Compound, System, Theory, Remark, Net Bader charge per area of the F [e/nm²]
hcp Ru(0001) / 7.2 F atoms per nm² / CsCl-type RuAl(110) junction, "listed from the bottom up, matched at 15:8 surface cells, strained by up to 2%, close-packed rows parallel", r²SCAN, an idealized interface; a lower structure may exist, -6.9
the bcc W(110) / 7 F atoms per nm² / bcc W(110) junction, "listed from the bottom up, close-packed rows parallel", r²SCAN, an idealized interface, -5.3
the fcc Ir(001) / 6.8 F atoms per nm² / fcc Ir(001) junction, "listed from the bottom up, close-packed rows parallel", r²SCAN, an idealized interface; a lower structure may exist, -4.0